Computed values

Formula; Space group; System; Functional; Remark; Result; experiment
NiAgAl2; C2/m; -; EAM (force field); doubtful: it relaxed to a cell whose proportions differ from the given one's by over 8%; bulk modulus 120 GPa; -
Sc2PBr2Cl; Pmmm, #47; -; r2SCAN; -; density of states within about 0.4 eV of the Fermi level 0.281 states/eV per atom; -
MoSn2S6; R-3, #148; -; rev-vdW-DF2; doubtful: the cell's symmetry or starting geometry may have kept it from a lower structure; mean distance to the nearest neighbour 2.466 Å; -
ordered Ge0.75Si0.25; P6_3mc, #186; -; PBEsol; -; volume 22.1 Å³/atom; -
germanium diselenide; Fdd2, #43; -; PBE; -; computed band gap 1.46 eV; GeSe2 (amorphous): optical gap 2.18 eV (298 K, Tauc gap)
WSiC2; P63mc; -; PBEsol; -; "lattice constant a 3.086 Å; lattice constant c 11.19 Å; density 8.496 g/cm³; mean distance to the nearest neighbour 1.927 Å; shortest distance between two atoms 1.871 Å"; -
IrCoSi2; P2_1, #4; -; SevenNet-l3i5 (machine-learned potential); -; formation energy -0.58 eV/atom; -
ordered W0.5Mo0.5SeTe; P-6m2, #187; -; rev-vdW-DF2; -; bulk modulus 46 GPa; -
(001) FeB-type titanium monosilicide surface; Pnma, #62; t_film = 14.9 Å; MACE-MPA-0 (machine-learned potential); -; surface energy 2.36 J/m2; -
zircon-type yttrium arsenate; I4_1/amd, #141; -; LDA; -; formation energy -2.60 eV/atom; -
zinc zirconate; R3c, #161; indium substituting for zinc (InZn), 1/8 substitution; PBEsol; -; "lattice constant a 5.349 Å; lattice constant c 14.37 Å; mean distance from the doped site to its 3 nearest neighbours 2.210 Å; change in volume per atom 2.254 %"; -
ordered Hf0.25Zr0.5Ti0.25N; Pmm2, #25; bismuth substituting for zirconium (BiZr) (site 2 of 2), 12.5% Bi doping; PBE; -; "lattice constant a 3.210 Å; lattice constant b 4.556 Å; lattice constant c 6.439 Å; mean distance from the doped site to its 6 nearest neighbours 2.367 Å; change in volume per atom 2.697 %"; -